amorphous Si$_{3}$N$_{4}$ with 4.3×10¹⁴ cm⁻² NH$_{2}$ and 4.3×10¹⁴ cm⁻² NH, reaction N-H* + MoCl5 → N-MoCl4* + HCl at a full inhibitor layer of pivalic acid (bound by tBuCOOH + NH2* → C5H9O2* + NH3; 3.4 per nm²), less one molecule per cell,, 1.16 nm² supercell | r2SCAN+rVV10 (remark: not checked against measurements; from a constrained structure, not a true saddle; its edge-sharing tetrahedra may be unusually reactive; one patch of a glass that a learned potential made; the slab has a lower form; the true top may be higher) | ΔE‡ relative to the separated reactants: -0.79 eV | ΔE‡ (from the adsorbed state): 0.35 eV | inhibitor-induced shift in transition-state energy (inhibited minus uninhibited surface, each at its best site): 0.21 eV
clean tungsten (110) surface, reaction Hf(NMe2)4 → C8H23HfN4* + H* (by C-H scission; Hf(NMe2)4 = tetrakis(dimethylamido)hafnium) at a full inhibitor layer of (dimethylamino)trimethylsilane (bound by SiMe3(NMe2) → SiC5H14N* + ½ H2; 2.0 per nm²), 1.48 nm² supercell | optB88-vdW//r2SCAN+rVV10 (remark: not checked against measurements; an unconfirmed saddle; the inhibitors move aside, over an unknown barrier) | ΔE‡ relative to the separated reactants: 0.12 eV | ΔE‡ (from the adsorbed state): 1.02 eV | inhibitor-induced shift in transition-state energy (inhibited minus uninhibited surface, each at its best site): 3.05 eV